{"compound": "Al1 As2 Ga2 P1", "space_group": "Imm2, #44", "system": "neutral gallium antisite on the aluminum site (GaAl), 30 atoms/cell", "method": "PW91", "theoretical maximum bandgap in the neighbourhood of the Fermi energy [eV]": 0.980, "theoretical gap between the highest occupied and lowest unoccupied levels [eV]": 0.980}
{"compound": "BiSbTe3", "system": "sheet, under +0.8% of biaxial strain in its plane", "method": "PBEsol", "unit-cell edge length a [Å]": 4.315, "distance between the outermost atomic planes [Å]": 7.362}
{"compound": "As2 Mg1 Sn1", "space_group": "R3m, #160", "method": "PBEsol", "unit-cell edge length a [Å]": 4.290, "cell length c [Å]": 20.77, "D_calc [g cm⁻³]": 4.408, "mean distance to the closest neighbouring atom [Å]": 2.582, "shortest interatomic distance [Å]": 2.535}
{"compound": "(11-20)-oriented Al1 In1 O3 surface", "space_group": "R3c, #161", "system": "thickness t = 10.4 Å", "method": "HSE06@PBE", "theoretical smallest direct gap [eV]": 3.246}
{"compound": "Janus PtSSe", "space_group": "P3m1, #156", "system": "2D sheet, 3 monolayers", "method": "LDA (VWN)", "remark": "doubtful", "density of states N(E) averaged over approximately EF ± 0.2 eV [states/eV per atom]": 0.166}
{"compound": "Al2TeSe", "space_group": "R3m", "system": "sheet, 2 layers", "method": "r²SCAN+D3(BJ)", "remark": "doubtful", "CBM depth below vacuum [eV]": 3.96}
{"compound": "AlGaAs2", "space_group": "Cm", "system": "(010) surface, 11.9 Å film", "method": "PET-OMAD-S (machine-learned potential)", "surface energy [J/m²]": 0.65}
{"compound": "HfZrN", "space_group": "Cmmm", "system": "(010) surface, 15.4 Å film", "method": "PET-MAD-S 1.6 (machine-learned potential)", "surface energy [J/m²]": 2.33}
{"compound": "(11-20)-oriented ordered ZnS0.6Se0.4 surface", "space_group": "R3m, #160", "system": "thickness t = 5.8 Å", "method": "PBEsol", "theoretical energy gap [eV]": 2.46}
{"compound": "L11 NiCu", "space_group": "R-3m", "system": "(11-20) surface, 7.4 Å film", "method": "PBEsol", "remark": "doubtful", "spin polarisation in the vicinity of the Fermi level [%]": -50.33, "max. atomic spin moment ms [μB]": 0.467}
{"compound": "(11-20)-oriented Al2 In1 Sb3 surface", "space_group": "P3m1, #156", "system": "thickness t = 9.0 Å", "method": "PBE", "ionisation energy [eV]": 4.78}
{"compound": "Ta2O5 (tantalum pentoxide)", "space_group": "Pbam, #55", "system": "substitutional tungsten on the tantalum site (WTa), sublattice concentration 1/8", "method": "r2SCAN", "unit-cell edge length a [Å]": 5.630, "b-axis length [Å]": 12.00, "cell length c [Å]": 3.572, "doped-site bond distance d_avg, averaged over the 5 nearest neighbours [Å]": 1.885, "relative variation of the volume per atom [%]": -0.213}
{"compound": "hcp Ir", "space_group": "P63/mmc", "system": "(0001) surface, 15.6 Å film", "method": "r2SCAN", "remark": "doubtful: it includes the strain energy of another functional's geometry", "surface energy [J/m²]": 2.34}
{"compound": "SnGeSi2O8", "space_group": "C2", "method": "r2SCAN", "reciprocal of the direction-averaged inverse hole effective mass [m_e]": 3.430, "frequency of the highest optical mode at Γ in the computed cell [1/cm]": 1101, "ΔH_mix relative to SnSiO4 (C2221) and GeSiO4 (C2221) [meV atom⁻¹]": 0.704}
{"compound": "AsFeO3", "space_group": "R3m", "system": "Ti substituting for As, 1 in 6", "method": "PBE", "substitution energy [eV]": -5.03}
{"compound": "(010)-oriented marcasite iron ditelluride surface", "space_group": "Pnnm, #58", "system": "thickness t = 18.5 Å", "method": "r2SCAN", "remark": "doubtful: it includes the strain energy of another functional's geometry", "surface energy [J/m²]": 0.95}